Calculated properties

We ran r2SCAN+rVV10 on the band of the bend of OH bonded to Si (mixed with the Si-O stretch of OH bonded to Si; motion of the slab's own bonds; the 3rd highest in wavenumber of 3 such; 2 modes per cell) at the reacting site before the step O-H* + SiMe3(NC4H8) → O-SiMe2(NC4H8)* + CH4 on amorphous SiO2 with 4.1 OH per nm² (1.5 nm² cell) (remark: such values missed their lab check in r2SCAN+rVV10; one small patch, and a learned potential made the glass) and found that its harmonic wavenumber of the band's lowest mode is 846 cm-1, its harmonic wavenumber of the band's highest mode is 878 cm-1, its harmonic wavenumber (as seen by a field normal to the surface) is 853 cm-1 and its harmonic wavenumber (as seen by a field parallel to the surface) is 863 cm-1.
We ran harmonic transition-state theory on RPBE//rev-vdW-DF2 on SiHCH₃* dissociation into SiCH₃* + H* on ScSi(010) (Sc/Si termination, c < a < b setting) and found that its log10 of the forward rate constant in s⁻¹ (200 °C) is 7.6, its log10 of the forward rate constant in s⁻¹ (300 °C) is 8.5, its log10 of the forward rate constant in s⁻¹ (400 °C) is 9.2 and its log10 of the backward rate constant in s⁻¹ (300 °C, per site at unit coverages) is 7.3.
When the transition state of the gas-phase ligand exchange Ru(CH2CHCH2)2(cod) + BH3 → RuH(CH2CHCH2)(cod) + BH2CH2CHCH2 (singlet path, step 1 of 2; cod: 1,5-cyclooctadiene) is calculated with ωB97X-D3(BJ), the magnitude of the imaginary frequency is 179 cm-1 and the total Hirshfeld charge on the first reactant's atoms is 0.40 e.
When a single Co adatom on Mo(110) with Ag in a quarter of its top layer is calculated with DFT-PBEsol (remark: not checked against measurements; functionals disagree on its spin; the added element's arrangement is assumed), the hopping diffusion barrier in the easiest direction is 1.267 eV and the barrier for exchange with a surface atom is 1.441 eV.
When the fluorine-vacancy pair (FO–VGa) in β-gallium oxide (with the Ga site 4-coordinated by O (⟨d⟩ = 1.84 Å) and the O site 3-coordinated by Ga (⟨d⟩ = 1.91 Å), net spin moment 3 μ_B at q = +1, 2 μ_B at q = 0, q = 0 metastable) is calculated with DFT-r2SCAN (remark: the spin is unsure; such values missed their lab check), the effective phonon energy (charge +1, along the +1/0 configuration coordinate) is 33 meV, the relaxation energy (charge 0, from the geometry of charge +1) is 0.97 eV, the Huang Rhys factor (charge 0, from the geometry of charge +1) is 21, the effective phonon energy (charge 0, along the +1/0 configuration coordinate) is 39 meV and the emission width at 0 K (electron capture at charge +1) is 0.47 eV.
When the reaction ZrBr4* + Al* → ZrBr3* + AlBr* on Al-terminated D023-ZrAl3(110) is calculated with optB88-vdW//rev-vdW-DF2 (remark: the same calculation in rev-vdW-DF2 missed its lab check; the saddle is only one stage's, and another may be higher; the barrier may be too low, as DFT didn't follow the whole path; DFT didn't follow the whole path), the activation barrier from the separately adsorbed reactants is 0.94 eV.
We ran rev-vdW-DF2 on a cluster of 5 tantalum atoms on the otherwise adsorbate-free (110) face of rutile TiO₂ (adsorbed without reacting with the surface) (remark: the same calculation in r2SCAN+rVV10 missed its lab check; rests on an intact structure that is metastable against reacting with the surface; depends on the slab's thickness) and found that its energy of the heaped or upright form less the flat-lying form is -1.55 eV.
When Al(CH₃)₂ on θ-CuAl₂(001), Al-terminated, precovered with hfac at 2.2 nm⁻² (1.83 nm² cell, hfac: hexafluoroacetylacetonate) is calculated with optB88-vdW//rev-vdW-DF2 (remark: the same calculation in rev-vdW-DF2 missed its lab check on clean surfaces; the layer rearranges into a lower form than its reference; the layer has a lower arrangement that the search missed; the search may have missed a lower arrangement of the layer; the clean surface's cell may differ in width), the change in adsorption energy from the clean surface (positive if weaker) is -0.14 eV.
We ran r2SCAN+rVV10 on the reaction As-Se + NH3 → As-NH2 + H-Se of one molecule with one As-Se bond in a-As₂Se₃ (averaged over 3 representative bonds) (remark: this method missed its lab check on reaction energies; a learned potential made the glass; at some sites the attacked bond doesn't fully break) and found that its reaction energy (from the free gas and the empty glass, negative if favourable) is 1.17 eV.
We ran DFT-r2SCAN on a Ga atom (bonded to 4 O; 3.41 Å from the defect) at an O vacancy holding one H (charge -1; as H on metal; the missing O was bonded to 3 Ga; nearest metals Ga at 1.6 Å, Ga at 2.1 Å, Ga at 2.2 Å, Zn at 3.2 Å and Ga at 3.6 Å) in Ga-Zn-O in the amorphous phase (Ga:Zn at. ratio 5:1) (remark: not checked against measurements; a learned potential made the glass; metals trap two of the electrons; without the cell's charged background, about 0.2 eV higher per unit of positive charge; with the core hole its sign may differ) and found that its initial-state Ga 1s binding-energy shift (relative to its element's mean in the defect-free film) is 0.00 eV and its initial-state Ga 1s binding-energy shift (relative to the same atom without the defect) is -0.02 eV.
We ran a mean-field microkinetic model on r2SCAN+rVV10//rev-vdW-DF2 (worse than guessing on published processes) on Ir-on-Ir(211) thermal ALD with the Ir(C₂H₄)₂(acac) half-cycle followed by the O₂ half-cycle (doses: 10 Pa for 2 s then 100 Pa for 10 s, with 5 s purges, acac: acetylacetonate) (remark: this model missed its lab check; every site acts as a step edge in the model; the model has no sink for the precursor's carbon, so any that stays limits growth; crowding rests on a rough rule; self-limited growth) and found that its net Ir growth per cycle (300 °C) is 3.4 atoms/nm² and its net Ir growth per cycle (400 °C) is 2.9 atoms/nm².
We ran HSEsol on the indium-hydrogen pair (In_Hf–Hᵢ) in monoclinic hafnium oxide (ground-state configuration in each charge state) (remark: the supercell may bias an open shell's anisotropy; not checked against measurements) and found that its lowest principal value of the elastic dipole (positive if it expands the crystal) (charge +1, Fermi level at the valence band top) is 1.5 eV, its middle principal value of the elastic dipole (positive if it expands the crystal) (charge +1, Fermi level at the valence band top) is 8.4 eV and its highest principal value of the elastic dipole (positive if it expands the crystal) (charge +1, Fermi level at the valence band top) is 9.0 eV.
When the reaction Ru(PhEt)(chd)* → Ru(PhEt)* + chd* on Ru(0001) precovered with 7.5 O per nm² (1.59 nm² cell, PhEt: ethylbenzene, chd: 1,3-cyclohexadiene) is calculated with rev-vdW-DF2 (remark: this method missed its lab check on clean surfaces' barriers; the path may rise further; only an estimate, as no saddle converged), the activation barrier from the adsorbed reactant is 1.28 eV.
We ran HSE06 ΔSCF on r2SCAN geometries on an O atom (neighbours Ga at 1.84 Å (which has 5 O), Ga at 1.86 Å (4 O), Ga at 1.96 Å (3 O); 2.85 Å from the defect) at an O vacancy (charge 0; the missing O was bonded to 3 Ga; nearest metals Ga at 1.5 Å, Ga at 1.9 Å, Ga at 2.2 Å, Ga at 3.1 Å and Zn at 3.4 Å) in amorphous Ga-Zn oxide (Ga:Zn = 2:1) (remark: not checked against measurements; a learned potential made the glass; includes a lasting rearrangement of the glass) and found that its core-level O 1s binding-energy shift (relative to its element's mean in the defect-free film) is 0.05 eV.
We ran ωB97X-D3(BJ) on the exchange reaction RuO(CH₃)₂F₂(g) + Al(CH₃)₃(g) → RuO(CH₃)₃F(g) + Al(CH₃)₂F(g) and found that its Ru-F distance (reacting bond in the first reactant) is 1.88 Å, its Ru-F Mayer bond order (reacting bond in the first reactant) is 0.74, its Hirshfeld charge on the Ru in the first reactant is 0.78 e, its Al-C distance (reacting bond in the second reactant) is 1.96 Å, its Al-C Mayer bond order (reacting bond in the second reactant) is 1.05 and its Hirshfeld charge on the Al in the second reactant is 0.59 e.
We ran LAK on r2SCAN geometries on an O atom (bonded to 1 In and 3 Zn; 3.86 Å from the defect) at an O vacancy holding two H (charge +2; as one H on metal and a hydroxyl; the missing O was bonded to 1 In and 3 Zn; nearest metals Zn at 1.7 Å, In at 1.9 Å, Zn at 2.2 Å, Zn at 2.7 Å and In at 3.3 Å) in amorphous In-Zn oxide (In:Zn = 1:2) (remark: such values missed their lab check; a learned potential made the glass) and found that its quadrupole coupling C_Q of ¹⁷O is 3.61 MHz.